Computed values

MS1 run on Zn₃PtRhIrY₃ [No. 143], neutral Y vacancy (V_Y), supercell size: 27 atoms finished: density of states within about 0.4 eV of the Fermi level = 0.455 states/eV per atom
r²SCAN run on Mg2ZnN2 [I4/mmm], (110) surface, 6.6 Å film finished: calculated band gap = 1.29 eV
r²SCAN run on NiPt₄ [No. 87] finished: net magnetic moment = 0.51 μB/atom
PET-MAD-S 1.6+D3(BJ) (machine-learned potential) run on TiLi₂TeO₆ [No. 146], Zr dopant on a Ti site (Zr_Ti), site fraction 1/4 finished: substitution energy = -0.94 eV
GGA-PBEsol run on IrSn2 [Fm-3m], Be substituting for Sn, 6.25% Be finished: density of states within about 0.4 eV of the Fermi level = 0.474 states/eV per atom
HISS run on MgIr8, (110) film, about 12 Å thick ({100} on the underlying cubic axes) finished: density of states within about 0.2 eV of the Fermi level = 0.733 states/eV per atom
GGA-PBEsol run on Ga₄InAsSb₄ [No. 160] finished: elastic Debye temperature = 244.0 K
vdW-DF-cx run on OsRuP4 [P2/m], (110) surface, 12.6 Å film finished: work function = 4.97 eV
r²SCAN run on Sn4GeSi9 [Cm], neutral Sn vacancy (site 2 of 4), 42-atom cell finished: density of states within about 0.4 eV of the Fermi level = 0.160 states/eV per atom
PET-OMat-S (machine-learned potential) run on ScPS₄ (scandium thiophosphate), Ti dopant on a Sc site (Ti_Sc) in a sheet, site fraction 1/6 finished: substitution energy = 1.56 eV
r²SCAN run on Al₄Mo₃ [No. 139] finished: lattice constant a = 3.200 Å, lattice constant c = 20.75 Å, density = 6.183 g/cm³, mean distance to the nearest neighbour = 2.684 Å, mean distance from Mo to its 14 nearest neighbours = 2.875 Å
PET-OMat-S+D3(BJ) (machine-learned potential) run on ReSTe [No. 119], Ru dopant on a Re site (Ru_Re), site fraction 1/8 finished: substitution energy = 0.43 eV
DFT-LDA run on AlInLa [No. 62], Tl dopant on an In site (Tl_In), 25% Tl-doped finished: density of states within about 0.4 eV of the Fermi level = 0.695 states/eV per atom
BEEF-vdW run on AlTi₂LaO₆ [No. 26], neutral O vacancy (V_O) (site 3 of 4), supercell size: 40 atoms finished: density of states within about 0.4 eV of the Fermi level = 0.504 states/eV per atom
MVS run on (1 0 0) NbScSi surface [No. 129], 7.7 Å thick film finished: work function = 3.82 eV
HSEsol run on Cu₆BaAs₂ [No. 123], P dopant on an As site (P_As), site fraction 1/8 finished: density of states within about 0.4 eV of the Fermi level = 0.171 states/eV per atom
vdW-DF-cx run on VW2Ge3Si3 [I4mm] (remark: doubtful: it includes the strain energy of another functional's geometry) finished: formation energy = -0.22 eV/atom
GGA-PBEsol run on L12 titanium trialuminide [No. 221], Hg dopant on an Al site (Hg_Al), site fraction 1/24 finished: density of states within about 0.4 eV of the Fermi level = 0.548 states/eV per atom
r²SCAN run on Ga₄Zn₂Ag₅ [No. 2] finished: lattice constant a = 3.086 Å, lattice constant b = 6.513 Å, lattice constant c = 9.372 Å
HSE run on (0 1 0) AlGa₂Mg₃ surface [No. 72], 14.2 Å thick film (remark: doubtful: it includes the strain energy of another functional's geometry) finished: surface energy = 0.70 J/m2
HSE run on Sn₂Rh [No. 140] finished: density of states within about 0.2 eV of the Fermi level = 0.328 states/eV per atom
HSE run on (1 1 0) CuFe₂Zr₃ surface [No. 123], 4.4 Å thick film finished: calculated band gap = 0.00 eV
Stillinger-Weber (force field) run on (11-20) Zn₂Cd₃SSe₄ surface [No. 160], 8.3 Å thick film finished: surface energy = 0.84 J/m2
DFT-LDA run on Fe2Al [P-3m1], (0001) surface, 12.7 Å film finished: work function = 4.22 eV
r²SCAN run on (1 1 0) Al₂RhTa surface [No. 123], 4.1 Å thick film finished: surface energy = 2.00 J/m2
r²SCAN run on Sn₃TeSeS₄, free-standing 2D crystal (remark: doubtful) finished: electron affinity = 5.03 eV
r²SCAN run on CdCu₂O₄ [No. 227] finished: density = 6.318 g/cm³, mean distance to the nearest neighbour = 2.020 Å, lattice constant a = 8.609 Å, mean distance from Cd to its 4 nearest neighbours = 2.160 Å
HSE12 run on Mo2GaC [R3m], (11-20) surface, 7.5 Å film finished: work function = 3.80 eV
DFT-LDA run on BeMg₃Ge₄P₈ [No. 5] finished: formation energy = -0.26 eV/atom
GGA-PBEsol run on Cu₂CaBaSi₂ [No. 164], neutral Ca self-interstitial (Caᵢ), supercell size: 24 atoms finished: largest shift of a host atom = 1.832 Å
r²SCAN run on Ti₆AsPO [No. 8] finished: density = 5.325 g/cm³, mean distance to the nearest neighbour = 2.292 Å, lattice constant a = 9.899 Å, lattice constant b = 3.313 Å, lattice constant c = 7.781 Å, β of the conventional cell = 91.17 °
HSE run on (0 0 1) RuTl₂Cl₂Br₄ surface [No. 12], 11.6 Å thick film finished: calculated band gap = 1.23 eV